We ran r2SCAN (VASP) on substitutional Sb on the In site at the (111) intrinsic stacking fault in AsIn in F-43m (charge 0) (remark: not checked against measurements) and found that its segregation energy at the site closest to the fault plane (negative = bound) is -0.075 eV and its change in the fault energy per 1% of sites (of the In sites, estimated for a dilute random solution) is -1.2 mJ/m².
When In_Pt at the unstable stacking fault along the 1/6[11-2] slip path on (111) in Pt in Fm-3m is calculated with PBEsol on r2SCAN geometries (remark: not checked against measurements), the segregation energy at the site closest to the fault plane (negative = bound) is -0.129 eV.
We ran HSE06 on r2SCAN geometries (VASP) on B replacing Si at the coherent twin interface with (111) twin plane in Si in Fd-3m (charge -1) (remark: not checked against measurements) and found that its segregation energy at the site closest to the fault plane (negative = bound) is 0.044 eV and its segregation energy at the lowest-energy site near the fault (negative = bound) is -0.003 eV.
We ran DFT-r2SCAN on Cd on Ir's site at the intrinsic stacking fault on (111) in Ir in Fm-3m (remark: not checked against measurements) and found that its segregation energy at the site closest to the fault plane (negative = bound) is -0.327 eV.
When substitutional Ca on the In site at the (111) intrinsic stacking fault in InP in F-43m (charge -1) is calculated with PBEsol on rescaled r2SCAN geometries (VASP) (remark: not checked against measurements; uncertain by about 0.005 eV from the potential step across the fault), the dopant segregation energy at the site closest to the fault plane, taken from the side of the polar fault with the lower dopant energy, negative values meaning segregation is favored is -0.060 eV.
We ran PBEsol on r2SCAN geometries on Pd replacing Cu at the coherent twin interface with (111) twin plane in Cu in Fm-3m (remark: not checked against measurements) and found that its segregation energy at the site closest to the fault plane (negative = bound) is 0.002 eV and its segregation energy at the lowest-energy site near the fault (negative = bound) is -0.001 eV.
We ran BEEF-vdW on rescaled rev-vdW-DF2 geometries on Zn_Si in CoSi(100) (Co/Si-terminated, site depth 3.0 Å) (remark: the same calculation in rev-vdW-DF2 missed its lab check on pure metals) and found that its E_seg (vs. equivalent site 4.4 Å deep, negative when this site is preferred) is 0.02 eV.
When one Pb atom replacing one Si atom at the (0001)-plane stacking fault SF(4,1) in CSi in P63mc (4H polytype, Zhdanov numbers counted towards the Si face, charge 0) is calculated with PBEsol on rescaled r2SCAN geometries (VASP) (remark: not checked against measurements), the segregation energy E_seg from a hexagonal site in the bulk to the site nearest the stacking-fault plane (negative values indicate attraction) is 0.045 eV and the minimum segregation energy near the stacking fault (bulk h-site reference, negative for binding) is -0.002 eV.
We ran DFT-r2SCAN on substitutional V on the Au site at the maximum of the generalized stacking fault energy (GSFE) curve for 1/6[11-2] slip on the (111) plane in Au in Fm-3m (remark: not checked against measurements) and found that its segregation energy at the site closest to the fault plane (negative = bound) is 0.105 eV, its segregation energy at the lowest-energy site near the fault (negative = bound) is 0.005 eV and its Δγ per 1% of sites (dilute random solution estimate) is 4.3 mJ/m².
When Ta on Al's site at the antiphase boundary on (110) in NiAl in Pm-3m (with a shift of 1/2[1-11], after sliding sideways from the ideal structure) is calculated with DFT-r2SCAN (remark: not checked against measurements), the segregation energy at the site closest to the fault plane (negative = bound) is -0.198 eV.
When Ge-site Sn at the (111) ESF in Ge in Fd-3m (charge 0) is calculated with r2SCAN (VASP) (remark: not checked against measurements), the segregation energy at the site closest to the fault plane (negative = bound) is -0.012 eV, the segregation energy at the lowest-energy site near the fault (negative = bound) is -0.032 eV and the Δγ per 1% of sites (dilute random solution estimate) is -0.9 mJ/m².
We ran PBEsol on r2SCAN geometries on La on Mo's site at the coherent twin boundary on (112) in Mo in Im-3m (remark: not checked against measurements) and found that its segregation energy at the site closest to the fault plane (negative = bound) is -0.195 eV and its segregation energy at the lowest-energy site near the fault (negative = bound) is -0.489 eV.